| Formula | System | Functional | Remark | Result |
|---|---|---|---|---|
| reaction TaCl5* → TaCl4* + Cl* on Si-terminated TaSi2(10-12) precovered with 7.9 Cl per nm² | surface cell area 1.53 nm² | optB88-vdW//rev-vdW-DF2 | the same calculation in rev-vdW-DF2 missed its lab check on clean surfaces' barriers; the layer has a lower arrangement that the search missed; the saddle has no imaginary mode on a rigid slab; the surface itself rearranges; counts from the reactant's rearranged layer; the top may be too high, as its layer is in a higher form than the reactant's; may include a further rebuilding of the surface | energy of the transition state relative to the gas-phase reactant 1.24 eV |
| the reaction N2H4* → NH2NH* + H* on Rh(111) precovered with 9.9 CO per nm² | 1.01 nm² cell | r2SCAN+rVV10//rev-vdW-DF2 | the same calculation in rev-vdW-DF2 missed its lab check on clean surfaces' barriers; any barrier to entering the layer is left out; the slab's lower magnetic state isn't used | energy of the transition state relative to the gas-phase reactant -0.87 eV |
| surface reaction (CH3)2NNH2(ads) → CH3N(CH2)NH2(ads) + H(ads) on Cp-covered Ru(0001) (1.9 Cp nm⁻²) | surface cell area 1.59 nm² | rev-vdW-DF2 | this method missed its lab check on clean surfaces' barriers; any barrier to entering the layer is left out | energy of the transition state relative to the gas-phase reactant -0.62 eV |
| reaction Si3H8* → SiH3SiH2* + SiH3* on Si-terminated tetragonal MoSi2(112) precovered with 3.6 (Cp) per nm² | surface cell area 1.65 nm² | RPBE//rev-vdW-DF2 | the barrier may be too high, as the path starts above the reactants' lowest state; the layer rearranges into a higher form than its reference, and a lower one may exist; the search may have missed a lower arrangement of the layer | energy of the transition state relative to the gas-phase reactant 2.92 eV |
| the reaction BH3* → BH2* + H* on Ir(211) precovered with 14.6 F per nm² | 1.09 nm² cell | rev-vdW-DF2 | this method missed its lab check on clean surfaces' barriers; the layer has a lower arrangement that the search missed; the barrier may be far too high, as the path may not begin at the reactant's lowest pose; the saddle has no imaginary mode on a rigid slab; the layer rearranges into a higher form than its reference, and a lower one may exist; any barrier to entering the layer is left out; the saddle is mainly another motion than the bond's breaking | energy of the transition state relative to the gas-phase reactant -1.44 eV |
| reaction Ti(N(CH3)2)3(Cp)* → Ti(cyclo[CCHCHCHCH])(N(CH3)2)3* + H* on Si-terminated C54-TiSi2(111) precovered with 17.6 Ti per nm² | surface cell area 1.82 nm² | rev-vdW-DF2 | this method missed its lab check on clean surfaces' barriers; the program warned about an electronic state | energy of the transition state relative to the gas-phase reactant -3.42 eV |
| reaction MoCp2Cl2* → MoCp2Cl* + Cl* on Mo(110) precovered with 3.4 C2H5 per nm² | surface cell area 1.75 nm² | rev-vdW-DF2 | this method missed its lab check on clean surfaces' barriers; any barrier to entering the layer is left out | energy of the transition state relative to the gas-phase reactant -2.09 eV |
| reaction SiH3N(CH3)2* → N(CH3)2* + SiH3* on Co/Si-terminated CoSi(100) precovered with 3.4 N(CH3)2 per nm² | surface cell area 1.17 nm² | optB88-vdW//rev-vdW-DF2 | the same calculation in rev-vdW-DF2 missed its lab check on clean surfaces' barriers; the barrier may be too high, as the path starts above the reactants' lowest state | energy of the transition state relative to the gas-phase reactant 0.37 eV; energy of the transition state less that on the clean surface, both relative to the gas 1.31 eV |